{"compound": "fcc Cu bicrystal with substitutional Bi at its Σ5 (310)[001] symmetric tilt boundary", "system": "one Bi atom per 0.20 nm² of boundary, pulled along its normal at 0 K with the lateral lattice held, 40-site bicrystal 3.6 Å across at its narrowest with boundaries 12 Å apart", "method": "r2SCAN", "mean lateral stress (at the highest normal stress, tension positive) [GPa]": 6.7, "shear stress on the boundary plane (at the highest normal stress) [GPa]": 0.0}
{"compound": "fcc Ag bicrystal with substitutional Ga at its Σ5 (310)[001] symmetric tilt boundary", "system": "one Ga atom per 0.27 nm² of boundary, pulled along its normal at 0 K with the lateral lattice held, 40-site bicrystal 4.1 Å across at its narrowest with boundaries 13 Å apart", "method": "r2SCAN", "mean lateral stress (at the highest normal stress, tension positive) [GPa]": 7.6, "shear stress on the boundary plane (at the highest normal stress) [GPa]": 0.1}
{"compound": "Σ7 (321)[-111] symmetric tilt grain boundary in bcc Mo", "system": "pulled along its normal at 0 K with the lateral lattice held, 30-site bicrystal 2.7 Å across at its narrowest with boundaries 13 Å apart, 450 eV cutoff", "method": "r2SCAN", "mean lateral stress (at the highest normal stress, tension positive) [GPa]": 14.8, "shear stress on the boundary plane (at the highest normal stress) [GPa]": 0.0}
{"compound": "interstitially P-doped Σ9 (114)[1-10] symmetric tilt GB of bcc W", "system": "one P atom per 0.21 nm² of boundary, pulled along its normal at 0 K with the lateral lattice held, 34-site bicrystal 4.5 Å across at its narrowest with boundaries 13 Å apart", "method": "r2SCAN", "mean lateral stress (at the highest normal stress, tension positive) [GPa]": 15.4, "shear stress on the boundary plane (at the highest normal stress) [GPa]": 0.0}